| crystal | theory | Hirshfeld partial charge on Rh in the reaction product [e] |
|---|---|---|
| gas-phase oxidative addition RhCp(CO) + CH4 → RhH(CH3)Cp(CO) | ωB97X-D3(BJ) | 0.32 |